DFT results

WSnS4 (Cmmm) by PBEsol -> calculated density 5.711 g/cm³, average nearest-neighbor distance 2.404 angstrom, a-axis lattice constant 7.993 angstrom, b lattice parameter 8.067 angstrom, unit cell dimension c 3.885 angstrom, average of the 6 shortest interatomic distances from the W site 2.387 angstrom